Calculated properties

crystal & symmetry & theory & interband ε2 (0.5 eV) & interband ε2 (0.75 eV) & interband ε2 (1 eV) & interband ε2 (1.25 eV) & interband ε2 (1.5 eV) & interband ε2 (2 eV) \\
\hline
CuAuSb3 & P-6c2, hexagonal & r²SCAN & 144 & 103 & 70 & 52 & 35 & 18 \\